Calculated properties

compound	space group	case	functional	result
AlW2	P4_2/mnm	(110) biaxial strain, ε = -0.5%	PBE	computed band gap 0.0 eV
SrPbRu2O6	Amm2	+2.4% biaxial strain in the (001) plane	MACE-MPA-0 (machine-learned potential)	energy relative to the unstrained cell 9.535 meV/atom; mean in-plane stress, positive in tension 5.056 GPa